DFT results

With DFT-HSE06, we obtain for Cu2HgSiS2Te2 (space group Fmm2) (remark: doubtful: it includes the strain energy of another functional's geometry) an energy of formation of -0.3 eV per atom.